With HSE06 on r²SCAN geometries, we obtain for an O atom (of a hydroxyl; neighbours Ga at 1.83 Å (which has 4 O), Zn at 1.97 Å (4 O); H at 1.003 Å; 1.0 Å from the defect) at interstitial H (charge -1; as a hydroxyl; nearest metals Zn at 2.4 Å, Ga at 2.5 Å, Ga at 2.5 Å, In at 2.7 Å and Zn at 3.2 Å) in amorphous form of InGaZnO₄ (remark: such values missed their lab check; a learned potential made the glass; metals trap two of the electrons, and in HSE06 such forms are almost never as stable as charge +1; includes a lasting rearrangement of the glass) a quadrupole coupling C_Q of ¹⁷O of 5.49 MHz and a field-gradient asymmetry η of 0.79.

Calculations on polar orthorhombic (Pca21) Hf0.5Zr0.5O2 with Y on 6.25% of the cation sites, Sc on 6.25% of the cation sites and compensating vacancies on 3.12% of the O sites (stress-free, one quasi-random Hf14Zr14Y2Sc2O62 cell) with r²SCAN+rVV10 (remark: the polar phase is strongly distorted) yield a volume per cation site of 33.69 Å³ and a mean polar displacement of the anions from their fluorite sites of 0.166 Å.

Calculations on (tert-butyl)phosphine adsorbed on amorphous Si₃N₄ with 4.3×10¹⁴ cm⁻² NH₂ and 4.3×10¹⁴ cm⁻² NH (cell footprint 1.16 nm², gas pressure set to 10 Pa) with transition-state theory on ωB97M-V//r²SCAN+rVV10 (remark: not checked against measurements; one patch of a glass that a learned potential made; the slab has a lower form) yield a log10 of the equilibrium fractional coverage by the intact molecule, ignoring reactions (250 °C) of -7.3.

With HSE06 on r²SCAN+rVV10 geometries, we obtain for boron-doped wurtzite GaN (8.33% of cation sites) (uniform switching path through layered-hexagonal, (0001) film, ε_biax = +1%, one quasirandom Ga₄₄B₄N₄₈ cell) a computed band gap (at the transition state) of 3.43 eV.

Calculations on the gas-phase dissociative electron attachment e⁻ + PH2(iPr) → PH2⁻ + iPr with CCSD(T)//ωB97X-D3(BJ) (remark: not checked against measurements) yield a thermochemical threshold energy at 0 K of 1.62 eV.

With B2GP-PLYP-D3(BJ)//ωB97X-D3(BJ), we obtain for the gas-phase dissociative electron attachment e⁻ + TiCp2Cl2 → TiCp2Cl + Cl⁻ (remark: not checked against measurements) a thermochemical threshold energy at 0 K of 0.02 eV.

Calculations on an ordered monolayer of the thiol C6H6S (R-SH → RS* + H*, R = phenyl, H* on a surface anion) on ZrO₂(1̄11) (monoclinic, clean surface) (2.25 molecules/nm², 1 per cell) with rev-vdW-DF2 (remark: this kind of calculation missed its lab check) yield a monolayer thickness (from the uncoated surface's top atom to the molecules', not counting H) of 3.5 Å.

With r²SCAN+rVV10, we obtain for OH on S's site in free-standing monolayer 1T-SnS2 a most stable charge with Fermi level in mid gap of 1 e.

Calculations on the reaction Al(C2H5)3* + RuCl4* → Al(C2H5)3Cl* + RuCl3* on Al-terminated RuAl(100) with rev-vdW-DF2 (remark: this method puts whole depositions too far uphill; a pose with a barely broken bond is lower; a bond is so stretched that an adsorbate may be little more than its pieces) yield a reaction energy (each species adsorbed separately) of 0.11 eV.

Calculations on gaseous Y(SH) (name: (sulfanyl)yttrium) with B2GP-PLYP-D3(BJ)//ωB97X-D3(BJ) (remark: not checked against measurements) yield a vertical ionization energy of 6.34 eV, an adiabatic ionization energy of 6.33 eV and a vertical electron affinity of 0.40 eV.

With ωB97M-V//ωB97X-D3(BJ), we obtain for the gas-phase ion-pair formation e⁻ + ZnEt(tBu) → ZnEt⁻ + tBu⁺ + e⁻ (remark: not checked against measurements) a thermochemical threshold energy at 0 K of 8.32 eV.

With r²SCAN-D4//ωB97X-D3(BJ), we obtain for the gas-phase electron–BH₂(OH₂) collision process yielding the BH(OH₂)⁺ fragment ion, a neutral H atom and 2 free electrons (remark: not checked against measurements; the neutral has a lower form) a thermochemical threshold energy at 0 K of 10.39 eV.